Calculated properties

r²SCAN-D4/SMD//B3LYP-D4 with 12 explicit outer waters predicts that the aqueous half-reaction [MoO(H2O)5]²⁺ + H⁺ + e⁻ ⇌ [Mo(OH)(H2O)5]²⁺ (remark: the method's mean absolute error on like measurements is 0.30 V; a structure keeps a stray imaginary mode) has a standard reduction potential vs SHE of 0.29 V.
r²SCAN+rVV10//rev-vdW-DF2 gives CH3CNHCH adsorbed on Ru(10-15) (remark: the same calculation in rev-vdW-DF2 missed its lab check; some starts fell apart, so it may be short-lived) a formation energy (against CH4(g), NH3(g) and H2(g)) of 2.40 eV.
transition-state theory on optB88-vdW//r²SCAN+rVV10 gives the reaction Co(CO)3(NO) → Co(CO)2(NO)* + CO on amorphous Si₃N₄ with 4.3 NH₂ and 4.3 NH per 100 Å² of surface (at a gas pressure of 10 Pa, in a 1.16 nm² simulation cell) (remark: r2SCAN+rVV10 missed its lab check on sticking probabilities; its edge-sharing tetrahedra may be unusually reactive; one patch of a glass that a learned potential made; the adsorbed and transition states count from slightly different forms of the surface; the slab has a lower form) a log10 of the net rate per site in s⁻¹, ignoring competing reactions (150 °C) of -5.4, a log10 of the net rate per site in s⁻¹, ignoring competing reactions (250 °C) of -4.4, a log10 of the net rate per site in s⁻¹, ignoring competing reactions (350 °C) of -3.7 and a log10 of the net rate per site in s⁻¹, ignoring competing reactions (450 °C) of -3.1.
RPBE at r²SCAN's lattice predicts that C replacing O next to B replacing Si in alpha-quartz SiO₂ (C1-symmetric defect with net charge 0) has a mean distance from B to 2 O neighbours (for the defect's B) of 1.370 Å and a bond length C-O (at the defect) of 1.407 Å.
DFT (r2SCAN) predicts that a Zn atom (neighbours O at 1.90, 1.92, 1.93 and 2.14 Å; nearest metal Zn at 2.84 Å; 2.73 Å from the defect) at interstitial H (charge +1; as a hydroxyl; nearest metals Ga at 2.5 Å, Zn at 2.7 Å, In at 2.8 Å, Ga at 3.4 Å and Ga at 3.4 Å) in amorphous InGaZnO_x (In/Ga/Zn molar ratio 1/3/2) (remark: not checked against measurements; a learned potential made the glass; without the cell's charged background, about 0.2 eV higher per unit of positive charge; with the core hole its sign may differ) has an initial-state Zn 1s binding-energy shift (relative to its element's mean in the defect-free film) of 0.36 eV and an initial-state Zn 1s binding-energy shift (relative to the same atom without the defect) of 0.59 eV.
rev-vdW-DF2 predicts that the BH₃ + F → BH₂ + HF reaction with all species adsorbed on Ir(211) (remark: not checked against measurements) has a reaction energy (each species adsorbed separately) of 0.08 eV.
HSE06-D3(BJ)//r²SCAN+rVV10 gives MoCl5 adsorbed on a full inhibitor layer of acetic acid (bound by AcOH + OH* → C2H3O2* + H2O; 5.6 per nm²) on Cu₂O(100) with 5.6 bridging OH/nm² (model of native copper oxide) (supercell area of 1.43 nm²) (remark: not checked against measurements; its electronic state is in doubt) a molecular adsorption energy (negative if bound) of -0.76 eV.
DD-PBE0 on HSE06 geometries predicts that the H interstitial next to a Zn-site vacancy in InGaZnO₄ in P2/m (Ga and Zn ordered in rows, charge 0, spin 1/2, about C1 symmetry, nucleus: Ga with 4 O at 1.82 to 1.88 Å, 2.69 Å from the atom with the most spin) (remark: this charge is never the stable one; the isotropic part lacks core polarization) has an isotropic ⁶⁹Ga hyperfine coupling a of -31.2 MHz and an axial ⁶⁹Ga hyperfine coupling b (A∥ = a + 2b) of 0.23 MHz.
r²SCAN + harmonic transition-state theory predicts that a C dangling bond on a top-layer C_Si antisite back-bonded to three C atoms near the polar-face SiO₂/4H-SiC interface (model 4) (0.9 Å into the 4H-SiC from interface 1, the Si face, (0001), of 4H-SiC against SiO2, total charge +1, reaction: C-H + H on an anion → bare C + H2) (remark: one path at one site in one model; only H's modes are counted; no tunnelling; the same calculation in HSE06 missed its lab check) has a kinetic isotope effect on the reverse rate, hydrogen over deuterium (at 125 °C) of 2.3 and a kinetic isotope effect on the reverse rate, hydrogen over deuterium (at 400 °C) of 2.1.
PBE0-D3(BJ)/SMD//B3LYP-D4 predicts that the aqueous cleavage of the Ge-H bond of Ge(SiH3)3-H (a cluster model of SiGe) by HF2⁻ (3 further explicit waters, etchant at 1 mol/L, direct path with no adduct) (remark: this method missed its lab check; the change with temperature is unreliable; ωB97M-V's barriers for Ge and SiGe are far above those from measured etch rates) has a log10 of the Eyring rate per bond in s⁻¹ (80 °C, 1 mol/L of etchant) of -9.5.
a collision-limit estimate on ωB97M(2)//PBE0-D3(BJ) predicts that the gas-phase reaction WF3Cl3 → WF3Cl2 + Cl (remark: not checked against measurements) has a log10 of an upper bound on the high-pressure rate constant in s⁻¹ (200 °C) of -10.7, a log10 of an upper bound on the high-pressure rate constant in s⁻¹ (300 °C) of -5.8 and a log10 of an upper bound on the high-pressure rate constant in s⁻¹ (400 °C) of -2.3.
rev-vdW-DF2 gives SiCl₃ on Co/Si-terminated CoSi(100) with 7.7 preadsorbed O atoms/nm² (A = 1.17 nm²) (remark: the surface itself rearranges; the layer rearranges into a lower form than its reference; the layer has a lower arrangement that the search missed) a shortest bond from adsorbate Cl to surface Co of 2.37 Å, a shortest bond from adsorbate Si to surface Co of 2.19 Å and a longest Cl-Si bond length within the adsorbate of 2.22 Å.
optB88-vdW//rev-vdW-DF2 predicts that the ZnCl₂ adsorbate on Rh(111) (remark: the same calculation in rev-vdW-DF2 missed its lab check; some starts fell apart, so it may be short-lived) has an adsorption energy (negative if bound) of -1.90 eV and a formation energy (against Zn(s), HCl(g) and H2(g)) of -2.78 eV.
DFT (r2SCAN) gives the Σ83 (119)[1-10] symmetric tilt grain boundary in rock-salt MgO a shortest Mg-Mg distance of 2.74 Å, a shortest Mg-O distance of 1.80 Å and a shortest O-O distance of 2.83 Å.
r²SCAN + Boltzmann transport with a constant mean free path predicts that TiCu₂P in I4₁/amd (structure optimized with r2SCAN) (remark: this method missed its lab check; the mean Hall coefficient's sign depends on the scattering that is assumed; the bands' parts of the mean Hall coefficient nearly cancel, so unequal scattering could change even its sign) has an ordinary weak-field Hall coefficient at 295 K (negative if electron-like) (field along a) of 0.197 ×10⁻¹⁰ m³/C, an ordinary weak-field Hall coefficient at 295 K (negative if electron-like) (field along c) of -3.66 ×10⁻¹⁰ m³/C and an ordinary weak-field Hall coefficient at 295 K (negative if electron-like) (averaged over directions) of -1.09 ×10⁻¹⁰ m³/C.
CCSD(T)//ωB97X-D3(BJ) predicts that the gas-phase dissociative ionization e⁻ + SiHClI → SiClI + H⁺ + 2 e⁻ (remark: not checked against measurements) has a thermochemical threshold energy at 0 K of 15.65 eV.
B3LYP-D4/C-PCM with no outer waters predicts that aqueous-phase [Ga(C₆H₅O₇)(OH)(H₂O)₂]− (octahedral, singlet, ligand bound by 1 alcohol O and 2 carboxyl O, protonated at carboxyl O; ligand, in any protonation state: citrate) has a bond length from Ga to the ligand's alcohol O of 1.932 Å, a shortest bond length from Ga to the ligand's carboxyl O of 2.010 Å, a longest bond length from Ga to the ligand's carboxyl O of 2.015 Å, a bond length from Ga to hydroxide of 1.876 Å, a shortest bond length from Ga to water of 2.089 Å and a longest bond length from Ga to water of 2.115 Å.
ωB97M-V//ωB97X-D3(BJ) predicts that gas-phase dissociative attachment (e + SiF(OH)₃ → OH⁻ + SiF(OH)₂) (remark: not checked against measurements) has a thermochemical threshold energy at 0 K of 4.21 eV.
HSE06 on r²SCAN geometries predicts that an O atom (bonded to 1 In, 1 Ga and 2 Zn; 2.84 Å from the defect) at an O vacancy holding one H (charge -1; as H on metal; the missing O was bonded to 1 In, 1 Ga and 2 Zn; nearest metals Ga at 1.9 Å, Zn at 2.0 Å, Zn at 2.3 Å, In at 2.9 Å and Zn at 3.5 Å) in amorphous In-Ga-Zn oxide (In:Ga:Zn = 1:3:6) (remark: such values missed their lab check; a learned potential made the glass; it may ionize in a larger cell; metals trap two of the electrons, and in HSE06 such forms are almost never as stable as charge +1) has a quadrupole coupling C_Q of ¹⁷O of -1.74 MHz.
PBEsol ΔSCF on r²SCAN+rVV10 geometries gives a surface O atom (bonded to H and 2 Hf; 0.3 Å below the adsorbate-free surface's top heavy atom) beside intact adsorbed NMe3 on hydroxylated monoclinic HfO₂(1̄11) surface (2.3 terminal OH/nm², 2.3 bridging OH/nm²) (surface coverage 0.76 nm⁻²) (remark: its lab check passed, but had no case like this) a core-level O 1s binding energy (from the vacuum level of the adsorbate-free surface, calibrated to one measured line) of 536.40 eV and a core-level O 1s binding-energy shift (relative to the substrate's own line) of 1.06 eV.
PBEsol on HSE06 geometries gives Cr replacing Si in 4H-SiC (4H polytype, charge +1, spin 1/2, on the hexagonal site of Si, about C1 symmetry, nucleus: Si with 4 C at 1.87 to 1.91 Å, 3.1 Å from the atom with the most spin, the lower in isotropic coupling's size of 2 such) a net spin on the atom (in its Voronoi cell) of 0.005 electrons.
transition-state theory on ωB97M-V//PBE0-D3(BJ) gives the gas-phase reaction B(nBu)Cl2 → BHCl2 + C4H8 (C4H8: 1-butene) (remark: not checked against measurements) a log10 of the high-pressure rate constant in s⁻¹ (200 °C) of -4.3, a log10 of the high-pressure rate constant in s⁻¹ (300 °C) of -1.3 and a log10 of the high-pressure rate constant in s⁻¹ (400 °C) of 0.8.
DD-PBE0 on HSE06 geometries predicts that the O self-interstitial next to Si replacing In in bixbyite In₂O₃ (charge 0, spin 1/2, on the In site with 6 O at a mean 2.19 Å, about C1 symmetry, nucleus: Si with 4 O at 1.62 to 1.68 Å, part of the defect, 3.49 Å from the atom with the most spin) (remark: this charge is never the stable one) has a net spin on the atom (in its Voronoi cell) of 0.008 electrons.
a mean-field microkinetic model on rev-vdW-DF2 (worse than guessing on published processes) predicts that thermal ALD of RuAl on Al-terminated RuAl(100) from Ru(EtCp)2, then Al(CH3)3 (doses: 10 Pa for 2 s then 100 Pa for 10 s, with 5 s purges) (remark: this model missed its lab check; depends on steps whose barriers are unknown; the model has no sink for the precursor's carbon, so any that stays limits growth; the cycles deposit an excess of the co-reactant's metal, with solid C favoured; the co-reactant alone keeps depositing its own metal) has a net Al growth per cycle (400 °C) of 4.4 atoms/nm² and a net Ru growth per cycle (400 °C) of 0.00 atoms/nm².
rev-vdW-DF2//r²SCAN+rVV10 gives the reaction BuSH → SH* + C4H9* (BuSH = butanethiol) on Co(0001), with a full layer of H in fcc hollows (0.84 nm² cell) (remark: not checked against measurements) a reaction energy (from the separated reactants to the adsorbed products) of 1.10 eV.
r²SCAN+rVV10//rev-vdW-DF2 gives the reaction Al(C2H5)(EtCp)* → Al(EtCp)* + C2H5* on Al/Ir-terminated IrAl(110) (remark: this method puts whole depositions too far uphill) a reaction energy (each species adsorbed separately) of 0.33 eV.
PBEsol on rescaled r²SCAN geometries gives the B interstitial in Pt in Fm3̄m (B₂H₆/H₂ atmosphere at 1 bar per gas, in the absence of compound formation) (remark: the same calculation in r2SCAN missed its lab check on heats of solution; run without spin, though r2SCAN would give the crystal moments; beyond the dilute limit, so only a formal value) a log10 of the solubility in B atoms per host atom (100 °C) of 9.6, a log10 of the solubility in B atoms per host atom (400 °C) of 7.6 and a log10 of the solubility in B atoms per host atom (800 °C) of 6.8.
TASK gives H_i at the Si₃N₄/GaN interface for both polarities of GaN (in a-Si₃N₄, 1.8 Å from the Si₃N₄/GaN(0001̄) interface (N face, interface 2), bound to 1 N for q = +1 and 1 Si for q = -1) (remark: one site in one model; its depth differs with its charge; the same calculation in HSE06 missed its lab check) a transition level above valence band of GaN (+1/-1) of 3.00 eV.
ωB97M-V//ωB97X-D3(BJ) predicts that gaseous Ti(NH2)2⁻ (anion of: diamidotitanium) has a ground-state spin multiplicity of 2.
r²SCAN-D4//rev-vdW-DF2 gives gaseous Nb4Cl16F4 in the saturated vapor over solid Nb4Cl16F4 (molecular solid, space group: P1̄, formula units per primitive cell: 1) (remark: the same calculation in rev-vdW-DF2 missed its lab check on differences between like compounds; melting and decomposition are ignored) a mole fraction (at the temperature where the vapor pressure is 1 Torr) of 7.8e-05.
r²SCAN+rVV10 predicts that octafluorocyclobutane adsorbed on W(110), with half a layer of O in threefold hollows (2×1) (molecularly adsorbed at 0.88 per nm²) has a net Bader charge on the adsorbate of -0.04 e and a work function change on adsorption of -0.06 eV.
DFT (r2SCAN) gives a Zn atom (neighbours O at 2.00, 2.00, 2.02 and 2.06 Å; H at 1.84 Å; nearest metal Zn at 2.85 Å; 1.84 Å from the defect) at interstitial H (charge 0; as H on metal; nearest metals Zn at 1.7 Å, Zn at 1.8 Å, Zn at 2.8 Å, Zn at 2.9 Å and In at 2.9 Å) in non-crystalline In-Zn oxide of metal composition In:Zn = 1:3 (remark: a learned potential made the glass; the structure isn't a minimum in HSE06; this form is never the stable one in HSE06) a net s spin on the atom (in its PAW sphere) of -0.005 electrons, a net p spin on the atom (in its PAW sphere) of 0.001 electrons and a net d spin on the atom (in its PAW sphere) of 0.045 electrons.